Computed values

SnGeBi4Se8, free-standing 2D crystal / DFT (LDA) (remark: doubtful) / E_vac − E_F: 5.52 eV
Hf2VS4Se2, free-standing 2D crystal / DFT-PBE / E_vac − E_F: 5.77 eV
TiSnS4, free-standing 2D crystal, in-plane strain: -1.2%, biaxial / WC / E_vac − E_F: 6.18 eV
Hf4S4Te3Se, free-standing 2D crystal / DFT-PBEsol / E_vac − E_F: 4.73 eV
NbW2S6, free-standing 2D crystal / DFT-PBEsol / E_vac − E_F: 5.77 eV
CrTaSe4, free-standing 2D crystal / HSEsol (remark: doubtful: this k-mesh is coarse for a metal) / E_vac − E_F: 5.52 eV
MoReS4, free-standing 2D crystal, in-plane strain: +0.8%, biaxial / DFT-PBEsol / E_vac − E_F: 4.38 eV
GeSb2S4, free-standing 2D crystal, at the lattice parameters of GeSb2Se4 / rev-vdW-DF2 (remark: doubtful) / E_vac − E_F: 6.37 eV
Re2S3Se, sheet / rSCAN (remark: doubtful) / E_vac − E_F: 4.93 eV
MoVSe4, free-standing 2D crystal, at the lattice parameters of MoVS4 / DFT (LDA) / E_vac − E_F: 5.51 eV
titanium diselenide (TiSe2), free-standing 2D crystal, in-plane strain: +3%, biaxial / DFT-PBEsol / E_vac − E_F: 5.41 eV
ZrTiSe4, free-standing 2D crystal / rSCAN (remark: doubtful: the k-mesh, or the interpolation on it, may be too coarse) / E_vac − E_F: 5.42 eV
CuTe, sheet, +1.5% biaxial strain in its plane / PBE+D3 / E_vac − E_F: 4.47 eV
vanadium diselenide (VSe2), free-standing 2D crystal / DFT-PBEsol / E_vac − E_F: 5.04 eV
V3Se4S2, sheet / DFT-PBE / E_vac − E_F: 5.05 eV
C, sheet, +1% biaxial strain in its plane / DFT (r2SCAN) / E_vac − E_F: 4.35 eV